DFT results

| Crystal | Space group | Theory | m_e* [m_e] |
|---|---|---|---|
| C2N2Se | Cmce, no. 64 | GGA-PBEsol | 1.30 |
| TiSn3S8 | R-3m | GGA-PBEsol | 0.58 |